Computed values

* H-terminated Si(111) (one H per top-layer Si atom), C atom (in C5H9O2; bonded to H, O and 2 C) of reacted acetylacetone (enol) (turned into C5H9O2 (with H from the slab, on Si)), coverage 0.87 per nm²: PBEsol ΔSCF on r2SCAN+rVV10 geometries (remark: not checked against measurements; other products may be lower) C 1s core-electron binding energy shift (ΔCEBE) relative to C attached to O and 2 C in gas-phase 2,4-pentanedione, with bond lengths to heavy atoms of 1.25, 1.43 and 1.50 Å -1.80 eV
* rearranged F-containing amorphous HfO<sub>2</sub> after adsorption of 5.0 HF/nm², removal of one surface atom as H2O(g), 1.20 nm² cell: RPBE//r2SCAN+rVV10 (remark: not checked against measurements; a rebuilt layer, which a real surface needn't reach; an upper bound; one patch of a glass that a learned potential made) E<sub>rem</sub>, lowest value among the sites found, any ligands sourced from the surface 0.28 eV
* gaseous MoF5(NCO): PBE0-D3(BJ) dipole moment of the molecule, μ 1.86 D, orbital energy of the HOMO -10.35 eV, calculated H-L gap 4.94 eV, zero-point energy (ZPE) 67.8 kJ mol⁻¹, S⦵(298 K) 407 J/(mol K), harmonic IR peak position of the most intense band 2344 cm^-1
* acid hydrolysis of the Si–N bond in the silicon nitride cluster model Si(NHSiH<sub>3</sub>)<sub>2</sub>(NH<sub>2</sub>)-NH<sub>2</sub> by H<sub>3</sub>O⁺ in aqueous solution, 3 further explicit waters, etchant at 1 mol/L, associative path: ωB97M-V/C-PCM//B3LYP-D4 (remark: this method missed its lab check) free energy of the pre-reaction complex with respect to the isolated reactants at 25 °C -19.9 kJ mol⁻¹, relative Gibbs energy of intermediate 1 (adduct, 25 °C, separated reactants = 0) -14.3 kJ mol⁻¹, Gibbs free energy of the second intermediate (adduct) relative to the separated reactants at 25 °C 0.5 kJ mol⁻¹, Gibbs energy ΔG of transition state 3 (involving 2 hydrogen transfers) at 25 °C referenced to the reactants at infinite separation 1.2 kJ mol⁻¹, G(INT3, adduct) − G(separated reactants) at 25 °C -56.8 kJ mol⁻¹, ΔG(TS4) vs. separated reactants (Si–N cleavage, 25 °C) -49.4 kJ mol⁻¹